Computed values

Q: What does DD-PBE0 on HSE06 geometries give for Si replacing Al complexed with S replacing N in AlN (charge +1, spin 1/2, about Cs symmetry, nucleus: N with 1 Si at 1.77 Å and 3 Al at 1.91 to 1.94 Å, 1.77 Å from the atom with the most spin, mean of 2 alike)?
A: The ¹⁴N isotropic hyperfine coupling constant is 36.0 MHz, the nitrogen-14 anisotropic hyperfine parameter (A∥ − a)/2 is 3.24 MHz, the CQ(¹⁴N) is 0.94 MHz and the net spin within the atom's Voronoi cell is 0.075 electrons.

Q: What does r2SCAN on HSE06 geometries give for Al on Ga's site next to Li on Ga's site in wurtzite GaN (P63mc) (charge 0, spin 1, about C1 symmetry, nucleus: N with 3 Ga at 1.89 to 1.91 Å and 1 Li at 1.92 Å, 3.4 Å from the atom with the most spin) (remark: in a test radical the isotropic part was over 25% off the all-electron value)?
A: The ¹⁴N isotropic hyperfine coupling constant is 4.13 MHz and the nitrogen-14 anisotropic hyperfine parameter (A∥ − a)/2 is 2.11 MHz.

Task: estimate the DD-PBE0 on HSE06 geometries result for B on N's site next to Mg on B's site in h-BN (P63/mmc) (at the measured lattice, charge 0, spin 1/2, about C1 symmetry, nucleus: N with 3 B at 1.45 to 1.47 Å, 2.52 Å from the atom with the most spin).
Answer: ¹⁴N isotropic hyperfine coupling constant -0.02 MHz, nitrogen-14 anisotropic hyperfine parameter (A∥ − a)/2 1.11 MHz and net spin within the atom's Voronoi cell 0.019 electrons

Q: What does r2SCAN on HSE06 geometries give for vanadium replacing Si in β-Si₃N₄ (charge -2, spin 3/2, about Cs symmetry, nucleus: N with 2 Si at 1.63 to 1.65 Å and 1 V at 1.98 Å, 1.98 Å from the atom with the most spin, mean of 2 alike) (remark: in a test radical the isotropic part was over 25% off the all-electron value)?
A: The ¹⁴N isotropic hyperfine coupling constant is -2.12 MHz and the nitrogen-14 anisotropic hyperfine parameter (A∥ − a)/2 is 0.33 MHz.

Q: What does PBEsol on HSE06 geometries give for Ni replacing Si in orthorhombic Si₂N₂O (#36) (charge -1, spin 3/2, about C1 symmetry, nucleus: N with 2 Si at 1.68 Å and 1 Ni at 1.88 Å, 1.88 Å from the atom with the most spin, mean of 2 alike)?
A: The ¹⁴N isotropic hyperfine coupling constant is 11.6 MHz, the nitrogen-14 anisotropic hyperfine parameter (A∥ − a)/2 is 2.03 MHz, the CQ(¹⁴N) is -1.46 MHz and the net spin within the atom's Voronoi cell is 0.235 electrons.

Task: estimate the PBEsol on HSE06 geometries result for Na replacing Mg complexed with N replacing O in MgO (charge +3, spin 1/2, about C1 symmetry, nucleus: N with 2 O at 1.36 to 1.37 Å, 3 Mg at 1.96 to 2.35 Å and 1 Na at 2.31 Å, part of the defect and with the most spin).
Answer: ¹⁴N isotropic hyperfine coupling constant 22.4 MHz, nitrogen-14 anisotropic hyperfine parameter (A∥ − a)/2 31.0 MHz, CQ(¹⁴N) 5.08 MHz and net spin within the atom's Voronoi cell 0.484 electrons